DFT results

1. lanthanum impurity on the Ti site at the C49 TiSi$_{2}$(131)/Si(111) interface, 1.3×10¹⁴ cm⁻²: r2SCAN meta-GGA (remark: an idealized interface; this method failed its lab check) segregation energy (from the interior of C49-TiSi2) -3.45 eV, shift of the electron barrier (doped less clean) -0.11 eV
2. substitutional Sn on Ge or Si sites at the Si/Si$_{0.75}$Ge$_{0.25}$(001) heterointerface, 1.66×10¹⁴ cm⁻²: r2SCAN meta-GGA (remark: the alloy is an ordered stand-in) segregation energy (from the interior of Si0.75Ge0.25) -0.01 eV, segregation energy (from the interior of Si) -0.02 eV, partition energy (inside Si less inside Si0.75Ge0.25) 0.01 eV, shift of the band offsets (Si less Si0.75Ge0.25) 0.00 eV
3. Se in place of Ge or Si at the interface of PtSi(110) on Si0.5Ge0.5(111), 1.25×10¹⁴ per cm²: r2SCAN meta-GGA (remark: the reference site may not be converged; an idealized interface; this method failed its lab check) segregation energy (from the interior of Si0.5Ge0.5) -1.74 eV, segregation energy (from the interior of PtSi) -2.39 eV, partition energy (inside PtSi less inside Si0.5Ge0.5) 0.65 eV
4. Ti$_{5}$Si$_{3}$(0001) contact on Si$_{0.5}$Ge$_{0.5}$(111) with C at the Ge or Si site of the interface, 1.88×10¹⁴ cm⁻²: HSE06 hybrid DFT (remark: another sort of site lies lower; the contact is strongly strained; a lone dopant may differ; an idealized interface; the same calculation in r2SCAN failed its lab check) segregation energy (from the interior of Si0.5Ge0.5) -2.91 eV, segregation energy (from the interior of Ti5Si3) -3.54 eV, partition energy (inside Ti5Si3 less inside Si0.5Ge0.5) 0.63 eV